A free-standing 0.63 nm thick (10-11) film of Re (P6_3/mmc) (thickness 6 atomic layers, two Re-terminated surfaces, each cut 0.35 Å above the underlying layer, T = 300 K, I ∥ [1-210]) was studied in r²SCAN (remark: not checked against measurements), where its ballistic conductance per unit width equals 11.5 G₀/nm, its specific ballistic conductance Gb/A equals 1.42 ×10¹⁵ S/m², its (G_bal/A)/(G_bal/A)_bulk equals 1.27 and its electrical conductivity normalized to the bulk value for the same constant relaxation time equals 1.04.

A free-standing 0.71 nm thick (001) film of intermetallic Ru2Al3 (I4/mmm) (5-atomic-layer slab, both surfaces Al-terminated, unrelaxed spacing of 1.26 Å to the subsurface Ru layer, T = 300 K, transport along [010]) was studied in PBEsol on rescaled r2SCAN geometries (remark: not checked against measurements), where its ballistic conductance per width G/W at -0.2 eV relative to the Fermi level equals 5.64 G₀/nm, its ballistic conductance per width G/W at -0.1 eV relative to the Fermi level equals 4.91 G₀/nm, its ballistic conductance per width G/W at +0.1 eV relative to the Fermi level equals 4.35 G₀/nm and its ballistic conductance per width G/W at +0.2 eV relative to the Fermi level equals 4.13 G₀/nm.

Within PBEsol on rescaled r2SCAN geometries, a free-standing 0.51 nm thick (100) film of intermetallic ScAl (Pm-3m) (conduction along [011] at 300 K, 3 layers of atoms, each face ending in aluminum) (remark: not checked against measurements) is found to have a ballistic conductance per unit width of 5.32 G₀/nm, a specific ballistic conductance Gb/A of 0.821 ×10¹⁵ S/m², a (G_bal/A)/(G_bal/A)_bulk of 2.15 and an electrical conductivity normalized to the bulk value for the same constant relaxation time of 2.39.

A free-standing 1.1 nm thick (100) film of intermetallic CuAl2 (I4/mcm) (11 atomic planes, both surfaces truncated at the Al plane 1.09 Å above the next Al plane, ordered array of 3.5 H adatoms per nm² on the upper surface, current in the [001] direction at 300 K) was studied in RPBE on rescaled r2SCAN geometries (remark: not checked against measurements; partly reconstructed from the ideal cut), where its ballistic conductance per width G/W at -0.2 eV relative to the Fermi level equals 12.0 G₀/nm, its ballistic conductance per width G/W at -0.1 eV relative to the Fermi level equals 12.3 G₀/nm, its ballistic conductance per width G/W at +0.1 eV relative to the Fermi level equals 10.8 G₀/nm and its ballistic conductance per width G/W at +0.2 eV relative to the Fermi level equals 10.1 G₀/nm.

A free-standing 1.74 nm thick (110) film of TaC (tantalum carbide) (Fm-3m) (11 atomic layers thick, [1-10] transport direction, T = 300 K) was studied in PBEsol on rescaled r2SCAN geometries (remark: not checked against measurements), where its ballistic conductance per unit width equals 15.4 G₀/nm, its specific ballistic conductance Gb/A equals 0.688 ×10¹⁵ S/m², its (G_bal/A)/(G_bal/A)_bulk equals 0.636 and its electrical conductivity normalized to the bulk value for the same constant relaxation time equals 0.376.

Within PBEsol on rescaled r2SCAN geometries, a free-standing 1.11 nm thick (001) film of NiSi (nickel silicide) (Pnma) (16-atomic-layer slab, both surfaces Si-terminated, unrelaxed spacing of 0.59 Å to the subsurface Ni layer, ordered F adlayer (5.9 atoms/nm²) on the top surface, T = 300 K, transport along [100]) (remark: not checked against measurements) is found to have a ballistic conductance per unit width of 6.78 G₀/nm, a specific ballistic conductance Gb/A of 0.473 ×10¹⁵ S/m², a (G_bal/A)/(G_bal/A)_bulk of 0.723, an electrical conductivity normalized to the bulk value for the same constant relaxation time of 0.449 and a ballistic conductance ratio G/G_clean (same crystallographic direction) of 1.09.

Within r²SCAN, a free-standing 0.81 nm thick (112) film of Pt2Si (platinum silicide) (I4/mmm) (4 atomic layers thick, [1-10] transport direction, T = 300 K) (remark: not checked against measurements) is found to have a ballistic conductance per width G/W at -0.2 eV relative to the Fermi level of 5.97 G₀/nm, a ballistic conductance per width G/W at -0.1 eV relative to the Fermi level of 5.97 G₀/nm, a ballistic conductance per width G/W at +0.1 eV relative to the Fermi level of 5.74 G₀/nm and a ballistic conductance per width G/W at +0.2 eV relative to the Fermi level of 5.81 G₀/nm.

A free-standing 2.88 nm thick (001) film of intermetallic Al3Hf (I4/mmm) (D0_22, 13-layer slab with Al termination on both sides, T = 300 K, transport along [010]) was studied in PBEsol + non-self-consistent spin-orbit coupling on rescaled r2SCAN geometries (remark: not checked against measurements), where its ballistic conductance per unit width equals 15.2 G₀/nm, its specific ballistic conductance Gb/A equals 0.411 ×10¹⁵ S/m², its (G_bal/A)/(G_bal/A)_bulk equals 0.801 and its electrical conductivity normalized to the bulk value for the same constant relaxation time equals 0.633.